DFT results

[strained cells' levels (r2SCAN, without spin-orbit coupling)] Au₂SbAsTe₂ in Cc, monoclinic, temperature: 600, bands: hse06, carriers: holes, doping: 19: hole deformation potential Ξ_h = 2.2 eV
[strained cells' levels (r2SCAN, without spin-orbit coupling)] Sr₃LuBi₃ in P2₁3, cubic, temperature: 600, bands: hse06, carriers: holes, doping: 19: hole deformation potential Ξ_h = 0.6 eV
[strained cells' levels (r2SCAN, without spin-orbit coupling)] HgAsP in Pna2₁, orthorhombic, temperature: 600, bands: hse06, carriers: holes, doping: 19: hole deformation potential Ξ_h = 2.2 eV
[strained cells' levels (r2SCAN, without spin-orbit coupling)] ordered AgAlTe₁.₅S₀.₅ in C2, monoclinic: hole deformation potential Ξ_h = 1.4 eV
[strained cells' levels (r2SCAN, without spin-orbit coupling)] cinnabar HgTe, temperature: 300, bands: hse06, carriers: holes, doping: 19: hole deformation potential Ξ_h = 2.1 eV
[strained cells' levels (r2SCAN, without spin-orbit coupling)] ZrIBr in Cm, monoclinic, temperature: 900, bands: hse06, carriers: holes, doping: 19: hole deformation potential Ξ_h = 0.6 eV
[strained cells' levels (r2SCAN, without spin-orbit coupling)] delafossite CuInO2 in R-3m: hole deformation potential Ξ_h = 1.3 eV
[strained cells' levels (r2SCAN, without spin-orbit coupling)] Ag₂CdSiTe₃S in Cm, monoclinic: hole deformation potential Ξ_h = 2.2 eV
[strained cells' levels (r2SCAN, without spin-orbit coupling)] Sb₂Te₂S in R3m, rhombohedral, temperature: 300, bands: hse06, carriers: holes, doping: 19: hole deformation potential Ξ_h = 3.9 eV
[strained cells' levels (r2SCAN, without spin-orbit coupling)] LaWN3 in R3c, temperature: 600, bands: hse06, carriers: holes, doping: 19: hole deformation potential Ξ_h = 1.2 eV
[strained cells' levels (r2SCAN, without spin-orbit coupling)] LiZrPtIn in F4̄3m, cubic, temperature: 600, bands: hse06, carriers: holes, doping: 19: hole deformation potential Ξ_h = 1.4 eV
[strained cells' levels (r2SCAN, without spin-orbit coupling)] InTe in P63/mmc, temperature: 600, bands: hse06, carriers: holes, doping: 19: hole deformation potential Ξ_h = 2.5 eV
[strained cells' levels (r2SCAN, without spin-orbit coupling)] CsIn₅Te₈ in P2, monoclinic, temperature: 600, bands: hse06, carriers: holes, doping: 19: hole deformation potential Ξ_h = 1.7 eV
[strained cells' levels (r2SCAN, without spin-orbit coupling)] Ag₃TaTe₄ in P4̄3m, cubic, temperature: 300, bands: hse06, carriers: holes, doping: 19: hole deformation potential Ξ_h = 1.1 eV
[strained cells' levels (r2SCAN, without spin-orbit coupling)] ordered BeSiAs₁.₅P₀.₅ in C2, monoclinic: hole deformation potential Ξ_h = 2.0 eV
[strained cells' levels (r2SCAN, without spin-orbit coupling)] AgAuSb₂Te₂ in Cc, monoclinic, temperature: 300, bands: hse06, carriers: holes, doping: 19: hole deformation potential Ξ_h = 2.6 eV
[strained cells' levels (r2SCAN, without spin-orbit coupling)] KGaSb₄ in Pnma, orthorhombic, temperature: 600, bands: hse06, carriers: holes, doping: 19: hole deformation potential Ξ_h = 2.6 eV
[strained cells' levels (r2SCAN, without spin-orbit coupling)] SrSn₄Te₅ in I4, tetragonal, temperature: 600, bands: hse06, carriers: holes, doping: 19: hole deformation potential Ξ_h = 2.2 eV
[strained cells' levels (r2SCAN, without spin-orbit coupling)] Ag₂HgSiTe₄ in Pmn2₁, orthorhombic: hole deformation potential Ξ_h = 2.9 eV
[strained cells' levels (r2SCAN, without spin-orbit coupling)] kesterite Cu₂ZnSiTe₄, temperature: 900, bands: hse06, carriers: holes, doping: 19: hole deformation potential Ξ_h = 2.2 eV
[strained cells' levels (r2SCAN, without spin-orbit coupling)] CuTeSeI in P2₁/c, monoclinic, temperature: 600, bands: hse06, carriers: holes, doping: 19: hole deformation potential Ξ_h = 1.3 eV
[strained cells' levels (r2SCAN, without spin-orbit coupling)] Cd₂Ni₃O₈ in C2/m, monoclinic, temperature: 600, bands: hse06, carriers: holes, doping: 19: hole deformation potential Ξ_h = 1.6 eV
[strained cells' levels (r2SCAN, without spin-orbit coupling)] CuAu₃Ga₂Al₂Te₈ in P4̄, tetragonal, temperature: 900, bands: hse06, carriers: holes, doping: 19: hole deformation potential Ξ_h = 2.0 eV
[strained cells' levels (r2SCAN, without spin-orbit coupling)] RbSnGe2As3 in Pnma, temperature: 300, bands: hse06, carriers: holes, doping: 19: hole deformation potential Ξ_h = 2.0 eV